First-principles data

With LDA, we obtain for GaBN2 (R3m) (at 5 GPa) a calculated E_gap of 2.82 eV.
With GW (G0W0@PBE), we obtain for trigonal In₂AlGaN₄ (P3m1) a calculated E_gap of 1.36 eV.
With HSE06@PBE, we obtain for monoclinic Ga₄AlBAs₆ (Cm) a calculated E_gap of 0.74 eV.
Calculations on orthorhombic Hf₃Zr₃Al₂N₂ (Amm2) ((100) plane strained biaxially by +3.6%) with LDA yield a calculated E_gap of 0.00 eV.
Calculations on InGa3Al2P2As4 (P1) (+2% uniaxial strain along [100]) with HSE06@PBE yield a calculated E_gap of 1.72 eV.
With LDA, we obtain for CoNiCu (P3m1) a calculated E_gap of 0.00 eV.
Calculations on a sheet of Ge2NCl (-1% biaxial strain in its plane) with HSE06@PBE yield a calculated E_gap of 1.12 eV.
With AM05, we obtain for VTaNbC3 (C2/m) (C2/m order with 56% unlike pairs) a calculated E_gap of 0.00 eV.
Calculations on orthorhombic W₄Ag₃ (Fmm2) (under uniaxial strain of -3% in the [001] direction) with r²SCAN yield a calculated E_gap of 0.00 eV.
Calculations on orthorhombic SiGe (Ama2) (shear strain of +4.5% between the [001] and [010] directions) with GW (G0W0@PBE) yield a calculated E_gap of 0.41 eV. In experiments on Si0.5Ge0.5 (alloy, amorphous), the optical gap is 1.43 eV (film, hydrogenated a-Si,Ge:H, about 50 at.% Ge, magnetron sputtered, Tauc plot).
With GGA-PBEsol, we obtain for cubic calcium zirconium trioxide a calculated E_gap of 3.28 eV.
Calculations on Hf3Nb2O10 (I4/mmm) (-1.2% biaxial strain in the (001) plane) with GGA-PBEsol yield a calculated E_gap of 0.00 eV.